DFT results

Calculations on Al replacing Zr near the interface of an amorphous ZrO₂ layer on amorphous Al₂O₃ (8-coordinated site (all O) in amorphous ZrO₂, 2.7 Å away from interface 1) with HSE06 (remark: one site in one model; shallow levels aren't counted; includes a wider rearrangement of the stack) yield an energetically favored charge state with the Fermi level at the top of the valence band of amorphous ZrO₂ of 1 e and a defect charge state with the Fermi level at the conduction band edge of amorphous ZrO₂ of -1 e.